crystal, space group, system, functional, remark, result
hexagonal Zr4C2SbAs, P-6m2, "neutral Zr vacancy (site 2 of 2), simulation box of 32 atoms", DFT (PBEsol), -, DOS within ~0.4 eV of EF 0.435 states/eV per atom
tetragonal tungsten digermanide, I4/mmm, "substitutional Ru impurity at the W site, 1/9 substitution", DFT (PBEsol), -, DOS within ~0.4 eV of EF 0.294 states/eV per atom
D019 WCo3, P63/mmc, "Nb substituting for W, 1 in 6", MS-PBEl, -, DOS within ~0.4 eV of EF 0.614 states/eV per atom; spin polarization near the Fermi level 3.13 %; total magnetization of the cell 7.921 μ_B; largest atomic spin magnetic moment 0.569 μ_B
rhombohedral Y4Zn3Ga, R-3m, "neutral Y vacancy (next to 3 Ga and 5 Zn), simulation box of 32 atoms", DFT (PBEsol), -, DOS within ~0.4 eV of EF 0.835 states/eV per atom
hexagonal ScAgGa, P-6m2, "neutral H in an interstitial position, simulation box of 36 atoms", DFT-LDA, -, DOS within ~0.4 eV of EF 0.600 states/eV per atom
tetragonal Sc5Ru4Ga, P4/mmm, "neutral Sc vacancy (site 3 of 3), simulation box of 40 atoms", OFR2, -, DOS within ~0.4 eV of EF 0.766 states/eV per atom
tetragonal LaPdGa5, P4/mmm, -, r²SCAN+SOC, -, DOS within ~0.4 eV of EF 0.391 states/eV per atom
Ru2Rh9Pt, P4/mmm, "neutral Rh vacancy (site 3 of 4), 48-atom cell", r2SCAN meta-GGA, -, DOS within ~0.4 eV of EF 1.213 states/eV per atom
monoclinic TaMo3Se7Te, Cm, "neutral Se vacancy (site 3 of 7), simulation box of 24 atoms", mBEEF, -, DOS within ~0.4 eV of EF 0.230 states/eV per atom
Ti3Nb13, Amm2, "Hf substituting for Nb (site 2 of 7), 7.69% Hf", SCAN, -, DOS within ~0.4 eV of EF 1.447 states/eV per atom
tetragonal Ir2PdSi2, P4/mbm, "neutral Si vacancy, simulation box of 40 atoms", r²SCAN+SOC, -, DOS within ~0.4 eV of EF 0.378 states/eV per atom
tetragonal MgRhCo2C, P4/mmm, "neutral Rh vacancy, simulation box of 30 atoms", HSE06 hybrid DFT, "doubtful: the run may have ended in a false, metastable or unconverged electronic or spin state", DOS within ~0.4 eV of EF 0.230 states/eV per atom; spin polarization near the Fermi level 8.87 %; total magnetization of the cell 16.33 μ_B; largest atomic spin magnetic moment 1.754 μ_B
tetragonal ordered InP0.5As0.5, P4/mmm, "substitutional Sb impurity at the As site, 1/8 substitution", DFT-LDA, -, DOS within ~0.4 eV of EF 0.539 states/eV per atom
orthorhombic Mg2Rh3In, Cmmm, -, DFT-LDA, -, DOS within ~0.4 eV of EF 0.537 states/eV per atom
rhombohedral Sc2CS, R-3m, "neutral Sc vacancy, simulation box of 28 atoms", v2-sregTM, -, DOS within ~0.4 eV of EF 0.400 states/eV per atom
tetragonal TaNi, P4/nmm, -, vdW-DF2, -, DOS within ~0.4 eV of EF 0.614 states/eV per atom
Ir3Pt, P4/mmm, "Ni substituting for Pt, 1 in 8", r²SCAN+rVV10, -, DOS within ~0.4 eV of EF 1.024 states/eV per atom
Ta3V2CN4, P-6m2, "neutral C-on-N antisite (next to 6 Ta), 40-atom cell", r2SCAN meta-GGA, -, DOS within ~0.4 eV of EF 0.436 states/eV per atom
AuCu I, -, "substitutional Hg impurity at the Au site, 1/16 substitution", r2SCAN meta-GGA, -, DOS within ~0.4 eV of EF 0.269 states/eV per atom
trigonal Co5Pd4Ni, P3m1, "substitutional Pt impurity at the Co site (site 3 of 5), dopant: Pt, 20%", HSE06 hybrid DFT, -, DOS within ~0.4 eV of EF 0.400 states/eV per atom; spin polarization near the Fermi level -36.22 %; total magnetization of the cell 10.92 μ_B; largest atomic spin magnetic moment 2.363 μ_B
orthorhombic La5Si2Sb, Fmmm, -, optB88-vdW, "doubtful: the cells may differ in a second way, such as a distortion that only some of them made, so their differences needn't come from the stated change", DOS within ~0.4 eV of EF 1.223 states/eV per atom
orthorhombic NiAu5Cu6, Cmmm, -, optB88-vdW, -, DOS within ~0.4 eV of EF 0.331 states/eV per atom
rock salt niobium carbide, -, -, TM, -, DOS within ~0.4 eV of EF 0.368 states/eV per atom
MoNi5, F-43m, "Re substituting for Mo, 1 in 4", vdW-DF3-opt1, -, DOS within ~0.4 eV of EF 1.078 states/eV per atom
SrCaSi4, P-3m1, "Sc substituting for Ca, 1 in 4", r2SCAN meta-GGA, -, DOS within ~0.4 eV of EF 0.216 states/eV per atom
ZrTi3Au4, P4mm, "neutral O interstitial, 32-atom cell", BEEF-vdW, -, DOS within ~0.4 eV of EF 0.594 states/eV per atom
tetragonal Ti2In5, P4/mbm, -, HSEsol, -, DOS within ~0.4 eV of EF 0.487 states/eV per atom
monoclinic Y4Ni4Ga, C2/m, -, r2SCAN meta-GGA, -, DOS within ~0.4 eV of EF 0.795 states/eV per atom
monoclinic MgLaCu2Si2, C2/m, -, MS-PBEl, -, DOS within ~0.4 eV of EF 0.343 states/eV per atom
monoclinic Nb2W2S5Se3, Pm, "substitutional P impurity at the Se site (site 1 of 3), 1/6 substitution", GFN1-xTB (tight binding), -, DOS within ~0.4 eV of EF 0.786 states/eV per atom
orthorhombic Ti2NbB4, Immm, -, r2SCAN meta-GGA, -, DOS within ~0.4 eV of EF 0.286 states/eV per atom
tetragonal MgVRu2, P4/mmm, "neutral Ru vacancy, simulation box of 32 atoms", r2SCAN meta-GGA, -, DOS within ~0.4 eV of EF 0.672 states/eV per atom